Computed values

1. TiPo(11-20) surface (P6_3/mmc), slab thickness = 3.7 Å: HSE06 (remark: doubtful: it includes the strain energy of another functional's geometry) surface energy 0.36 J/m^2